Computed values

With PBEsol, we obtain for the band of the antisymmetric Al-O stretch of OH bonded to Al (one mode per cell) at the reacting site before the step Al-O-H* + HfCl4 → Al-O-HfCl3* + HCl (earlier: AlMe3 monomer binds at O-H and loses Me as CH4, then H2O replaces the grafted group's Me with OH, releasing CH4 (twice)) on α-cristobalite SiO2(101) surface with 4.9 single silanol groups per nm² (computational cell 1.6 nm² in area) (remark: not checked against measurements; rough, from few k-points) an in-plane IR intensity per cell (x + y) of 90 km/mol.